Computed values

- LaSiAl3 [I4mm]: HSE06 lowest zone-center optical phonon frequency (negative if imaginary) 120.3 1/cm
- NaIn2ClBr2 [I4/mmm]: PET-MAD-S 1.6 (machine-learned potential) lowest zone-center optical phonon frequency (negative if imaginary) -68.30 1/cm